DFT results

We ran optPBE-vdW on V₂Fe₃Al in P4/mmm, tetragonal and found that its density of states N(E) averaged over approximately E_F ± 0.4 eV is 0.904 states/eV per atom, its spin polarization near E_F is 32.56 % and its maximum site-projected spin moment is 0.973 Bohr magnetons.

We ran r²SCAN on Ti₄CoNi₇ in P2/m, monoclinic and found that its density of states N(E) averaged over approximately E_F ± 0.4 eV is 1.184 states/eV per atom and its Γ-point frequency of the computational cell's topmost phonon branch is 411.6 1/cm.

When Sc₄Bi₂AsTe in Cmmm, orthorhombic is calculated with optB86b-vdW, the density of states N(E) averaged over approximately E_F ± 0.4 eV is 0.414 states/eV per atom.

When Pt₃NbSe₂Te₆ in P3m1, trigonal is calculated with r²SCAN+rVV10, the density of states N(E) averaged over approximately E_F ± 0.4 eV is 0.541 states/eV per atom.

When Pt4AlGa3Ge4 in P-43m is calculated with HSE06, the density of states N(E) averaged over approximately E_F ± 0.4 eV is 0.256 states/eV per atom.

We ran r²SCAN+rVV10 on ScCo2Cd in C2/m and found that its density of states N(E) averaged over approximately E_F ± 0.4 eV is 0.681 states/eV per atom, its spin polarization near E_F is -42.33 % and its maximum site-projected spin moment is 1.384 Bohr magnetons.

When Ca₂Ir₂GaSi in P4mm, tetragonal is calculated with HSE06, the density of states N(E) averaged over approximately E_F ± 0.4 eV is 0.337 states/eV per atom.

When Gd2La2O3N in Pm is calculated with PBEsol, the density of states N(E) averaged over approximately E_F ± 0.4 eV is 0.368 states/eV per atom, the spin polarization near E_F is -18.60 %, the Hill-averaged shear modulus G_H is 85.17 GPa, the Hill Young's modulus E_H is 213.8 GPa, the Γ-point frequency of the computational cell's topmost phonon branch is 414.9 1/cm and the maximum site-projected spin moment is 6.829 Bohr magnetons.

We ran HSE12s on NbSn2PtS8 in P2/m and found that its density of states N(E) averaged over approximately E_F ± 0.4 eV is 0.222 states/eV per atom.

When AuCu₄Sn₃ in Pmm2, orthorhombic is calculated with HSE06, the density of states N(E) averaged over approximately E_F ± 0.4 eV is 0.334 states/eV per atom.

When MnInSi in Pmmm, orthorhombic is calculated with r²SCAN, the density of states N(E) averaged over approximately E_F ± 0.4 eV is 0.492 states/eV per atom, the Γ-point frequency of the computational cell's topmost phonon branch is 282.8 1/cm and the maximum site-projected spin moment is 3.072 Bohr magnetons.

When RhZnAl₄ in I4₁/amd, tetragonal is calculated with HSE06, the density of states N(E) averaged over approximately E_F ± 0.4 eV is 0.321 states/eV per atom.

We ran vdW-DF-cx on Ni₂AuZn in C2/m, monoclinic and found that its density of states N(E) averaged over approximately E_F ± 0.4 eV is 1.151 states/eV per atom and its maximum site-projected spin moment is 0.002 Bohr magnetons.

When CoRu₃Sn₈ in P422, tetragonal is calculated with BEEF-vdW, the density of states N(E) averaged over approximately E_F ± 0.4 eV is 0.726 states/eV per atom.

When In₃N₂As in Cm, monoclinic is calculated with vdW-DF2, the density of states N(E) averaged over approximately E_F ± 0.4 eV is 0.087 states/eV per atom.

When Ti₁₀CdIn in C2/m, monoclinic (uniaxial strain ε = -1% along [100]) is calculated with r²SCAN, the density of states N(E) averaged over approximately E_F ± 0.4 eV is 1.226 states/eV per atom, the strain energy is 0.423 meV/atom and the uniaxial stress (tension positive) is -0.637 GPa.

When TiHf₃SSe₇ in P3m1, trigonal is calculated with LDA, the density of states N(E) averaged over approximately E_F ± 0.4 eV is 0.234 states/eV per atom.

We ran LDA on HfIrCuAl in Imm2, orthorhombic and found that its density of states N(E) averaged over approximately E_F ± 0.4 eV is 0.564 states/eV per atom.

We ran r²SCAN on V4GeTe8 in F-43m and found that its density of states N(E) averaged over approximately E_F ± 0.4 eV is 0.461 states/eV per atom, its spin polarization near E_F is 77.08 % and its maximum site-projected spin moment is 2.092 Bohr magnetons.

We ran AM05 on Fe2SnPb in Imm2 and found that its density of states N(E) averaged over approximately E_F ± 0.4 eV is 0.844 states/eV per atom, its spin polarization near E_F is -30.76 % and its maximum site-projected spin moment is 2.285 Bohr magnetons.

We ran r²SCAN+D3(BJ) on TaWMo2S8 in P3m1 and found that its density of states N(E) averaged over approximately E_F ± 0.4 eV is 0.177 states/eV per atom.

We ran TM on InAuCu2Sn8 in I4/mmm and found that its density of states N(E) averaged over approximately E_F ± 0.4 eV is 0.446 states/eV per atom.

When Zr2ZnAl3 in P63/mmc is calculated with LDA, the density of states N(E) averaged over approximately E_F ± 0.4 eV is 0.559 states/eV per atom.

When Sr3La3AlGa2Si3 in C2 is calculated with AM05, the density of states N(E) averaged over approximately E_F ± 0.4 eV is 0.651 states/eV per atom.